DFT-r2SCAN gives Ruddlesden–Popper Eu2Na2O10Ti3 an average volume per atom of 12.1 A^3/atom.
DFT-r2SCAN gives Mn5Co in P4/mmm an average QTAIM atomic volume of Mn of 13.7 Å^3 and an average QTAIM atomic volume of Co of 13.4 Å^3.
DFT-r2SCAN gives SrTa4O11 in P6322 a mean net atomic charge of Sr from Bader analysis of 1.67 e, a mean net atomic charge of Ta from Bader analysis of 3.06 e and a mean net atomic charge of O from Bader analysis of -1.27 e.
DFT-r2SCAN predicts that Co2Sn3Te3 in R-3 has an electron band mass of 1.40 m_0.